When the second transition state in the aqueous cleavage of the Ge-H bond of Ge(GeH3)3-H (a cluster model of germanium) by OH⁻ with N(CH3)4⁺ (3 further explicit waters, etchant at 1 mol/L, its parts already together, direct path with no adduct; at this point: H transfer) is calculated with ωB97M-V/SMD//B3LYP-D4, the charge of the central Ge in Knizia's intrinsic atomic orbital scheme is 0.45 e and the IAO charge on the leaving H is -0.47 e.
When the third transition state in the aqueous cleavage of the Ge-Si bond of GeH(OH)2-SiH3 (a cluster model of SiGe) by HF2⁻ with NH4⁺ (3 further explicit waters, etchant at 1 mol/L, its parts already together, associative path; at this point: 2 H transfers) is calculated with ωB97M-V/SMD//B3LYP-D4, the charge of the central Ge in Knizia's intrinsic atomic orbital scheme is 1.53 e and the IAO charge on the leaving Si is -0.10 e.